Calculated properties

triclinic SnGeBi2Te5 in No. 1, ordered, space group P1, 44% unlike pairs / HSE06 (remark: doubtful) / calculated band gap: 0.35 eV